Simulation summary

When Al₅GaAsP₅ (R3) is calculated with PET-MAD-S 1.6+D3(BJ) (machine-learned potential), the heat of formation is -0.7 eV/atom.